crystal, space group, system, functional, remark, result
MgZn3SSe3, Cm, "Cu substituting for Mg, 1 in 4", r2SCAN, "doubtful: the moment doesn't fit the electron count, so bands are partly filled on this k-mesh", total spin magnetic moment of the cell 0.522 μ_B; largest on-site spin moment 0.215 μ_B
La6Au3Cd2Cu10Sn9, C2, middle impurity pair, r2SCAN, doubtful, defect pairing energy (negative when pairing is favourable) -0.057 eV
Mg2Au9Zn, P4/mmm, "substitutional Ga on the Au site (site 1 of 4), 1 of 18 replaced", PBEsol, doubtful, density of states within about 0.4 eV of the Fermi energy 0.305 states/eV per atom
TiNbGe, I4/mmm, "(100)-oriented surface, film 11.2 angstroms in thickness", r2SCAN, -, density of states within about 0.2 eV of the Fermi energy 0.864 states/eV per atom
VMoFe2, P4/mmm, "(110)-oriented surface, film 7.7 angstroms in thickness", PBEsol, -, ⟨d_NN⟩ 2.392 Å; film thickness t from the outermost nuclear positions 6.151 Å; smallest interatomic separation 2.276 Å
Zr3Pt2Se10, C2/m, -, HSE06+D3, -, mass density 6.546 g/cm3; ⟨d_NN⟩ 2.584 Å; unit-cell edge length a 14.21 Å; lattice parameter b 3.734 Å; c-axis lattice parameter 13.89 Å; β angle of the conventional unit cell 90.23 °
La2Si2O7, P1, "substitutional S on the O site (site 1 of 14), 1 of 28 replaced", SevenNet-l3i5+D3(BJ) (machine-learned potential), -, substitution energy E_sub 3.25 eV
TaSe2, -, "substitutional Nb on the Ta site in a sheet, 1 of 12 replaced", OFR2, -, work function Φ 5.43 eV
lithium niobite (LiNbO2), -, "substitutional Al on the Li site, 1 of 8 replaced", SCAN+rVV10, doubtful: it includes the strain energy of another functional's geometry, substitution energy E_sub 3.65 eV
Ga3BN2As2, Cm, -, OFR2, -, density of states within about 0.4 eV of the Fermi energy 0.060 states/eV per atom
V3C, Pmmn, "(100)-oriented surface, film 4.1 angstroms in thickness", LDA, -, work function Φ 4.79 eV
M-type GdTaO4, C2/c, "substitutional Au on the Ta site, 1 of 4 replaced", BEEF-vdW, doubtful: it includes the strain energy of another functional's geometry, substitution energy E_sub 12.25 eV
Mg3Au2In, P4/mmm, "(101)-oriented surface, film 6.3 angstroms in thickness", r2SCAN, -, work function Φ 3.94 eV
Zr4TiC5, I4/mmm, "(110)-oriented surface, film 4.6 angstroms in thickness", HISS, -, work function Φ 3.24 eV
AgInSe2, R3m, "(11-20) surface, 4.3 Å film", r²SCAN+D3(BJ), -, E_vac − E_VBM 6.05 eV
RbNaMg2P2, P4mm, "neutral Na vacancy, supercell of 24 atoms", HSE06, doubtful, total spin magnetic moment of the cell 1 μ_B
SrSeO3, Pnma, "substitutional S on the Se site, 1 of 8 replaced", DSH, -, computed widest DOS gap near the Fermi level E_F 6.726 eV; computed HOMO-LUMO gap 6.726 eV
MoTaS4, P-6m2, "As substituting for S (next to 3 Mo), 1 in 16", r²SCAN-L, -, density of states within about 0.4 eV of the Fermi energy 0.515 states/eV per atom
BaW4O12, Im-3m, "Sn substituting for W, 1 in 8", rev-vdW-DF2, -, density of states within about 0.4 eV of the Fermi energy 0.091 states/eV per atom
Ta2NbW2Mo4, C2/m, "(100) surface, 6.4 Å film", r2SCAN, -, surface energy per unit area 3.48 J/m^2
FeCuO, P4/nmm, "sheet, 2 layers", optB86b-vdW, not the ground state, density of states within about 0.2 eV of the Fermi energy 0.750 states/eV per atom; spin polarisation near the Fermi level -51.32 %; largest on-site spin moment 3.052 μ_B
Na3Mn2SbO6, C2/m, "neutral Mn vacancy, relative to the pure elements, supercell of 48 atoms", PBEsol, -, energy of formation 0.43 eV
CuMnBr6, C2/m, "neutral Br interstitial, 24-atom cell, from the pure elements", rVV10, -, energy of formation 0.51 eV
Zr2IrCo3, R-3m, "neutral Ir vacancy, relative to the pure elements, supercell of 24 atoms", MACE-MPA-0 (machine-learned potential), -, energy of formation 3.39 eV